4H-silicon carbide, Ti_Si–Mg_Si pair, 4H polytype, charge 0, spin 1, on the quasi-cubic site of Si and the quasi-cubic site of Si, about C1 symmetry, nucleus: C with 3 Si at 1.84 to 1.87 Å and 1 Mg at 2.14 Å, 3.5 Å from the atom with the most spin by HSE (remark: the ground state is unsure) => smallest-magnitude principal component of the carbon-13 HFC tensor -2.45 MHz, intermediate-magnitude principal value of the ¹³C hyperfine tensor -3.37 MHz, A(¹³C) principal value (largest in magnitude) 63.4 MHz, core polarisation term of the ¹³C isotropic HFCC -25.8 MHz
carbon (C) (Fd-3m), S_C–S_C pair, charge -1, spin 1/2, about Cs symmetry, nucleus: C with 4 C at 1.48 to 1.56 Å, 2.43 Å from the atom with the most spin, mean of 2 alike by HSE => smallest-magnitude principal component of the carbon-13 HFC tensor 31.0 MHz, intermediate-magnitude principal value of the ¹³C hyperfine tensor 31.7 MHz, A(¹³C) principal value (largest in magnitude) 36.7 MHz, core polarisation term of the ¹³C isotropic HFCC 0.32 MHz